Simulation summary

crystal	symmetry	case	theory	remark	result
single interstitial Ru atom in a-Ge2As3Se5	-	charge +2, Fermi level at mid-gap, mean over cells' lowest sites	PBEsol on r2SCAN geometries	not checked against measurements; a learned potential made the glass; the guest binds to a flaw of the glass in some cells; the glass settled further in some cells	solution energy with bulk ruthenium as the reference state 0.70 eV; solution energy with a gas-phase Ru atom as reference -7.07 eV
gas-phase reaction Rh(iPr-amd)3 + NH3 → Rh(NH2)(iPr-amd)2 + HiPr-amd	-	iPr-amd: N,N'-diisopropylacetamidinato	transition-state theory on ωB97M-V//PBE0-D3(BJ)	not checked against measurements; the saddle lies below the separated products; the barrier from the reactants' complex may be much higher	log10 of the pseudo-first-order rate constant in s⁻¹ at 100 Pa of co-reactant and 300 °C -1.5; log10 of the pseudo-first-order rate constant in s⁻¹ at 100 Pa of co-reactant and 400 °C 0.4
RuCp2 adsorbed on α-quartz SiO2(0001) with 9.7 F per nm²	-	coverage 0.70 per nm², intact	r2SCAN+rVV10	not checked against measurements	adsorption energy, defined as E(adsorbate/surface) − E(surface) − E(free adsorbate) -0.38 eV
bixbyite In2O3	No. 206	diffusion of interstitial Cr, path: the lowest for long-range travel, charge +3	r2SCAN	depends on the cell's size; a rival form or path lies close; not checked against measurements	activation volume for migration (positive when the barrier increases with pressure) 5.3 Å3
gas-phase dissociative ionization e⁻ + CrO2(OiPr)2 → CrO(OiPr)2⁺ + O + 2 e⁻	-	-	ωB97M-V//ωB97X-D3(BJ)	not checked against measurements; the double hybrid and the other functionals disagree	reaction threshold energy from thermochemistry at 0 K 12.26 eV
short-circuited capacitor of tetragonal P4mm KNbO3(001) with Rh-terminated RhAl(001) electrodes	-	16 cation planes thick, ending in NbO2 below and KO above, CsCl-type RhAl strained to fit the film, abrupt single-domain model, polarized toward the top interface, reached by spontaneous reversal from the opposite polarity, planes counted from the interface that the polarization points away from	r2SCAN+rVV10	not checked against measurements; the electrode is strained by up to 5.6%	layer-resolved density of states at EF for cation layer 7 0.0018 per eV per cation; layer-resolved density of states at EF for cation layer 8 4.6e-05 per eV per cation; layer-resolved density of states at EF for cation layer 9 0.0035 per eV per cation; layer-resolved density of states at EF for cation layer 10 8.9e-05 per eV per cation; layer-resolved density of states at EF for cation layer 11 0.0071 per eV per cation; layer-resolved density of states at EF for cation layer 12 0.00020 per eV per cation
clean Ge(100)-p(2×2) with buckled dimers	-	C atom (bonded to 3 H and Si; one of 3 alike) of intact adsorbed SiHMe3, coverage 0.78 per nm²	PBEsol ΔSCF on r2SCAN+rVV10 geometries	not checked against measurements	core-level C 1s binding-energy shift (relative to C bonded to 3 H and Si in gaseous SiHMe3) -0.84 eV
sinoite (Si2N2O)	-	antisite N on the O sublattice next to antisite N on the O sublattice, charge +1, spin 1/2, about Cs symmetry, nucleus: N with 1 N at 1.37 Å and 2 Si at 1.84 Å, part of the defect, 1.37 Å from the atom with the most spin	HSE06	-	smallest-magnitude principal value of the ¹⁴N hyperfine tensor -3.53 MHz; intermediate-magnitude principal value of the ¹⁴N hyperfine tensor -3.79 MHz; ¹⁴N hyperfine A-tensor eigenvalue with the largest absolute value 60.7 MHz; core-polarization correction to the ¹⁴N Fermi-contact hyperfine coupling -21.1 MHz
one Sn atom on free-standing monolayer 1H-WSe2 with a vacancy of one W and three of its Se neighbours (cut from the upper face)	-	-	r2SCAN+rVV10	not checked against measurements; assumes that the spin changes freely; leaving the opening costs more	Eb for penetration through the sheet, from the most stable site 0.63 eV
free-standing (201) slab of antipolar orthorhombic (Pbca) Hf0.5Zr0.5O2 with 12 cation layers	-	indexed on a 10.0 × 5.2 × 5.1 Å cell, Hf and Zr in alternate planes, bare	r2SCAN+rVV10	not checked against measurements; the k-mesh can miss a band edge	IP (average of both sides) 6.11 eV; E_vac − E_CBM averaged over both faces 1.95 eV; calculated energy band gap (counting any surface states) 4.16 eV
gas-phase ligand-exchange reaction WOF4 + SiCl4 → WOClF3 + SiCl3F	-	-	ωB97X-D3(BJ)	-	transition-state entropy at 298 K and 1 bar relative to the separated reactants, singlet path -169.5 J/(mol K); ZPE(TS) − ZPE(reactants), singlet path, reactants at infinite separation 1.9 kJ mol⁻¹
single interstitial La atom in a-Ru37Ta37N26	-	relaxed from the largest voids, mean over sites	r2SCAN	not checked against measurements; a learned potential made the glass	solution energy with bulk lanthanum as the reference state 0.45 eV
monoclinic (P21/c) Hf0.25Zr0.75O2 with Ga on 12.5% of the cation sites and compensating vacancies on 3.12% of the O sites	-	stress-free, one quasi-random Zr21Hf7Ga4O62 cell	PBEsol	not checked against measurements; the polar phase is strongly distorted	E − E_Pca2_1 -47.1 meV per formula unit
tetragonal rutile SnO2	-	Zn on the Sn site next to H at an interstitial site, in its lowest form at each charge	DD-r2SCAN	not checked against measurements	relaxation volume ΔV_rel of the -1 charge state, Fermi energy at the valence band edge 3.0 Å3; charge-state -1 relaxation volume, Fermi level pinned to the conduction band edge -5.6 Å3; sensitivity of the defect formation energy to biaxial tensile strain in the (001) plane, charge state -1, electron chemical potential at the VBM -86 meV/%; strain sensitivity of the defect formation energy under [100] uniaxial tensile stress, signed minimum over orientations (q = -1, Fermi level at VBM) -24 meV/%; maximum strain derivative of the defect formation energy over orientations, uniaxial tension along [100], charge state -1, Fermi level at the VBM -11 meV/%
Ni at the Σ13 (510)[001] symmetric tilt grain boundary in fcc Cu	-	substituting for Cu 3.1 Å from the boundary plane, one solute atom per 0.98 nm²	r2SCAN	this method missed its lab check	E_seg vs. substitutional solute in bulk Cu (E_seg < 0: segregation favored) 0.01 eV
an α-In2Se3-type monolayer of GaInS2Se (S-Ga-Se-In-S from the bottom)	-	the polar form is the one with its fourfold metal below, in the reversed form with its fourfold metal above, on the polar form's lattice	PBEsol	not checked against measurements	valence band maximum with respect to the top-surface vacuum level -5.338 eV; vacuum-aligned CBM (top-side vacuum reference) -4.336 eV